Calculations on an O atom (of a hydroxyl; neighbours Ga at 1.94 Å (which has 4 O), Zn at 2.11 Å (4 O), In at 2.24 Å (6 O); H at 0.974 Å; 0.97 Å from the defect) at interstitial H (charge +1; as a hydroxyl; nearest metals Ga at 2.3 Å, Zn at 2.6 Å, In at 2.6 Å, Zn at 3.1 Å and Zn at 3.4 Å) in amorphous InGaZnO4 of low density (5.24 g/cm³) with r2SCAN with a full core hole (remark: such values missed their lab check; a learned potential made the glass) yield a shift of the onset of the O K-edge absorption (relative to the same atom without the defect) of 2.18 eV and a shift of the centroid of the O K-edge absorption (relative to the same atom without the defect) of 0.76 eV.
Calculations on an O atom (of a hydroxyl; neighbours Zn at 1.93 Å (which has 4 O), Zn at 1.94 Å (4 O); H at 0.983 Å; 0.98 Å from the defect) at interstitial H (charge +1; as a hydroxyl; nearest metals Zn at 2.4 Å, Ga at 2.5 Å, Zn at 2.5 Å, In at 2.9 Å and In at 3.1 Å) in amorphous In-Ga-Zn oxide (In:Ga:Zn = 3:2:1) with LAK with a full core hole on r2SCAN geometries (remark: such values missed their lab check; a learned potential made the glass) yield a shift of the onset of the O K-edge absorption (relative to the same atom without the defect) of 1.35 eV and a shift of the centroid of the O K-edge absorption (relative to the same atom without the defect) of 0.92 eV.
Calculations on an O atom (neighbours Zn at 1.84 Å (which has 3 O), Zn at 1.98 Å (4 O), Zn at 2.00 Å (4 O), Zn at 2.02 Å (4 O); 3.3 Å from the defect) at an O vacancy (charge +2; the missing O was bonded to 4 Zn; nearest metals Zn at 2.4 Å, Zn at 2.5 Å, Zn at 2.7 Å, Zn at 2.8 Å and Zn at 3.2 Å) in amorphous Ga-Zn oxide (Ga:Zn = 1:2) with r2SCAN with half a core hole (remark: such values missed their lab check; a learned potential made the glass) yield a shift of the onset of the O K-edge absorption (relative to the same atom without the defect) of -0.38 eV and a shift of the centroid of the O K-edge absorption (relative to the same atom without the defect) of 0.31 eV.
With r2SCAN with half a core hole, we obtain for an O atom (neighbours Zn at 2.00 Å (which has 4 O), Zn at 2.00 Å (3 O), Zn at 2.14 Å (4 O), In at 2.22 Å (6 O); 3.25 Å from the defect) at an O vacancy (charge 0; the missing O was bonded to 4 Zn; nearest metals Zn at 1.6 Å, Zn at 1.8 Å, Zn at 1.8 Å, Zn at 2.2 Å and Zn at 2.7 Å) in amorphous In-Zn oxide (In:Zn = 1:5) (remark: such values missed their lab check; a learned potential made the glass; it may ionize in a larger cell) a shift of the onset of the O K-edge absorption (relative to the same atom without the defect) of -0.18 eV and a shift of the centroid of the O K-edge absorption (relative to the same atom without the defect) of 0.05 eV.
Calculations on the O atom (of those within 4 Å) whose 1s level changes most at an O vacancy (charge +2) in amorphous ternary oxide containing indium and gallium in a mole ratio of 2 to 1 with r2SCAN with a full core hole (remark: such values missed their lab check; a learned potential made the glass; some sites aren't minima in HSE06; some sites include a lasting rearrangement of the glass) yield a shift of the onset of the O K-edge absorption (relative to the same atom without the defect, mean over the 5 sites where it's bonded to 3 In) of -0.39 eV, a shift of the onset of the O K-edge absorption (relative to the same atom without the defect, mean over the 6 sites where it's bonded to 3 In and 1 Ga) of 0.06 eV, a shift of the onset of the O K-edge absorption (relative to the same atom without the defect, mean over the 4 sites where it's bonded to 1 In and 2 Ga) of 0.19 eV, a shift of the centroid of the O K-edge absorption (relative to the same atom without the defect, mean over 35 sites) of -0.12 eV, a shift of the centroid of the O K-edge absorption (relative to the same atom without the defect, lowest of 35 sites) of -0.95 eV and a shift of the centroid of the O K-edge absorption (relative to the same atom without the defect, highest of 35 sites) of 0.43 eV.